hydroxylated (-111) surface of monoclinic HfO2 with 2.3 terminal OH/nm² and 2.3 bridging OH/nm², band of the symmetric C-H stretch of CH2 bonded to two C (one mode per cell) at the reacting site after the step O-H* + Ru(EtCp)(dmpd) → O-Ru(EtCp)* + Hdmpd (dmpd = 2,4-dimethylpentadienyl), 1.3 nm² surface cell
functional: rev-vdW-DF2
remark: not checked against measurements; the product may have lower forms
infrared intensity per cell for polarization perpendicular to the surface: 18 km/mol

Pca2₁ ZrO2 with 3.12% Zn on cation sites, compensated by vacancies on 1.56% of O sites, (001) film, -2% biaxial strain, Zr31ZnO63 SQS cell, homogeneous polarization switching via the tetragonal phase
functional: HSE06 on r²SCAN+rVV10 geometries
remark: not checked against measurements
switching barrier Eb: 30.7 meV per formula unit

gas-phase dissociative ionization e⁻ + SeMe(NiPr2) → Se(NiPr2)⁺ + CH3 + 2 e⁻
functional: ωB97M-V//ωB97X-D3(BJ)
remark: not checked against measurements
0 K thermochemical limit for the reaction: 9.48 eV

β-gallium(III) oxide, pair made of iron substituting for gallium and zinc substituting for gallium, charge 0, spin 2, on the Ga site with 4 O at a mean 1.84 Å and the Ga site with 6 O at a mean 2.00 Å, about C1 symmetry, nucleus: Ga with 6 O at 1.92 to 2.06 Å, 3.07 Å from the atom with the most spin
functional: DD-PBE0 on HSE06 geometries
remark: the isotropic part lacks core polarization
isotropic hf interaction constant a of ⁶⁹Ga: 10.3 MHz
axial hyperfine coupling constant b of ⁶⁹Ga (with A∥ = a + 2b): 1.12 MHz

adsorbed (CH3)2NNH2 on Mo(110) with preadsorbed CO at 10.7 per nm², supercell area of 1.12 nm²
functional: r²SCAN+rVV10//rev-vdW-DF2
remark: the same calculation in rev-vdW-DF2 missed its lab check on clean surfaces
surface binding energy of the adsorbate, Eb (negative if bound): -1.56 eV
E_ads − E_ads(clean surface), positive if weaker: 0.42 eV

orthorhombic dinickel silicide (space group Pnma), potassium substituting for nickel, energetically preferred site among the inequivalent ones
functional: RPBE on r²SCAN geometries
remark: not checked against measurements
K impurity formation energy, referenced to bulk K and bulk Ni: 6.11 eV

monoclinic ZrO2 (space group P21/c), Al on Zr's site next to Al on Zr's site, charge -2, atom: Al with 5 O at 1.85 to 2.00 Å, part of the defect
functional: PBEsol ΔSCF on r²SCAN geometries
remark: such values missed their lab check, which had only other elements
Al 2p XPS chemical shift vs. Al on the Zr site (q = -1): -0.23 eV

bulk ZnO (P63mc) in which arsenic occupies 2.78% of the zinc positions (impurity density 1.2×10²¹ cm⁻³), periodic charge-neutral dopants, lattice of the undoped crystal from r2SCAN, site point group m, no spin-orbit coupling
functional: TASK on r²SCAN geometries
remark: the same calculation in HSE06 missed its lab check; another form is close in energy, and other methods may prefer it
Fermi energy measured from the top of the valence band: 3.199 eV
doping-induced increase in optical bandgap: 1.272 eV
m*_opt (electrons): 0.500 mₑ
unscreened Drude plasma energy: 1.80 eV

H-terminated Si0.5Ge0.5(100)-(2×1) (one H per dimer atom), band of the Ge-H stretch of GeH bonded to Ge and two Si (one mode per cell) at the reacting site before the step Si-H* + Hf(NEtMe)4 → Si-Hf(NEtMe)3* + HNEtMe, 1.2 nm² surface cell
functional: r²SCAN+rVV10
remark: one random arrangement of the alloy
average length of the stretching bonds: 1.540 Å
Cartesian interatomic force constant along the bond: 15.1 eV/Å²

amorphous oxide of In and Zn in the atomic ratio 1:1, O atom (bonded to 4 In at 2.06 to 2.51 Å), defect-free, melt-quenched sample 5
functional: HSE06 on r²SCAN geometries
remark: such values missed their lab check; a learned potential made the glass
¹⁷O C_Q: -2.56 MHz

m-HfO2 in P21/c with S replacing anions on 1.56% of anion sites, Hf32O63S supercell, cell shape and volume relaxed to zero stress
functional: DFT (LDA)
remark: not checked against measurements
shortest edge length of the pseudo-cubic unit cell: 5.053 Å
bpc (apc ≤ bpc ≤ cpc): 5.176 Å
length of the longest pseudocubic cell edge: 5.185 Å

Sb substituting for Si at the metastable form of the coincidence interface of Si-terminated NiSi2(111) with N-terminated TiN(111), solute on the most open Si site, one per 0.88 nm², 7:12 cell match, 10.9° rotation, TiN strain -2.8% and -2.8%
functional: DFT (r2SCAN)
remark: not checked against measurements; an idealized interface, with no sites tried inside the TiN; the clean interface may be only metastable
bulk-to-segregation-site energy difference for the solute, substitutional in bulk NiSi2 as reference (negative = exothermic segregation): -1.10 eV

aqueous cleavage of the Si-O bond of Si(CH3)(OH)2-OH (a cluster model of a low-k organosilicate) by OH⁻, 1 M etchant, 3 more waters treated explicitly, associative channel
functional: r²SCAN-D4/SMD//B3LYP-D4
remark: this method missed its lab check; the change with temperature is unreliable
log₁₀(k_TST/s⁻¹) per bond (80 °C, [etchant] = 1 M): 4.4

cubic Y2O3 (space group Ia-3), Cl on O's site next to a vacancy of O, in the lowest form on its migration path
functional: DFT (r2SCAN)
remark: a rival form or path lies close; not checked against measurements
V_rel (q = +1, EF = VBM): 14.2 Å3
relaxation volume for q = +1, EF at the CBM: 18.6 Å3

tetragonal perovskite PTO, interstitial gold
functional: r²SCAN with HSE06 band edges
remark: a lower state may be missing; spin-orbit coupling matters here, and is left out; less sure for a partly filled d or f shell; the host's gap is unsure
E(3+/+) - E_VBM: 1.22 eV
E_CBM - E(3+/+): 1.84 eV

perovskite SrZrO3 with 1 N for O and 1 F for O in 8 formula units, lowest arrangement found, stress-free, space group P1
functional: r²SCAN+rVV10
remark: not checked against measurements
fractional contribution of oxygen to the conduction band edge: 0.06